Simulation summary

Q: What does DFT (r2SCAN) give for an interstitial oxygen atom neighboring an interstitial oxygen atom (O_i–O_i) in β-Si3N4 (total magnetization (μB): 1 for q = -1, 0 for q = -2) (remark: from an extrapolated curve; such barriers missed their lab check, and real ones can be far lower)?
A: The non-radiative electron-capture barrier by Marcus theory, starting from charge state -1 is 0.44 eV, the classical hole-capture energy barrier from the crossing of the configuration-coordinate curves, initial charge -2 is 0.08 eV and the E_b (Marcus), hole capture, q = -2 is 0.05 eV.